Simulation summary

Neutral V_La (next to 4 Ba and 8 La) in tetragonal BaLa4 intermetallic in I4/mmm (25-atom cell) was studied in HSE06, where its near-Fermi-level density of states (DOS, window half-width ≈ 0.4 eV) equals 1.293 states/eV per atom.